- Ru2CuAl6 (C2/m, monoclinic), ordered variant in C2/m: r²SCAN+SOC ΔHf -0.30 eV atom⁻¹